Compound	Space group	System	Functional	Remark	Result
CuPdCa<sub>2</sub>P<sub>2</sub>	P-6m2, #187	-	SCAN	-	energy of formation -1.06 eV/atom
SnCo<sub>2</sub>Mg<sub>2</sub>	P4/mbm, #127	-	r²SCAN	doubtful	bulk modulus 77 GPa
Al<sub>6</sub>Mn	Cmcm, #63	under uniaxial strain of -2.4% in the [010] direction	r²SCAN	-	longest distance from Mn to its first shell of neighbours 2.599 Å; mean transverse strain 0.613 %
In<sub>6</sub>Co	P4/mmm, #123	under uniaxial strain of -1% in the [100] direction	r²SCAN	-	lattice constant c 8.141 Å; density 7.710 g/cm³; mean distance to the nearest neighbour 2.812 Å; shortest distance from In to its first shell of neighbours 2.672 Å; longest distance from In to its first shell of neighbours 3.413 Å; mean transverse strain 0.291 %
Zn<sub>3</sub>AuY<sub>2</sub>	P4mm, #99	-	PBEsol	-	density of states within about 0.2 eV of the Fermi level 0.721 states/eV per atom
InMn<sub>2</sub>WB<sub>4</sub>	Pmmm, #47	-	HISS	-	density of states within about 0.2 eV of the Fermi level 0.259 states/eV per atom; spin polarisation near the Fermi level -25.62 %; largest spin moment on one atom 3.184 μB
InFe<sub>4</sub>Ti	F-43m, #216	-	r2SCAN+rVV10	doubtful	density of states within about 0.2 eV of the Fermi level 0.751 states/eV per atom; spin polarisation near the Fermi level -29.92 %; largest spin moment on one atom 2.399 μB
CuAg<sub>7</sub>	Pmmm, #47	-	PET-OMAD-S (machine-learned potential)	-	shear modulus (Hill average) 38.09 GPa; Young's modulus (Hill average) 103.2 GPa; energy relative to the P4/mmm structure 11.80 meV/atom; Poisson's ratio (Hill average) 0.354; longitudinal speed of sound in a polycrystal 3.988 km/s; transverse speed of sound in a polycrystal 1.894 km/s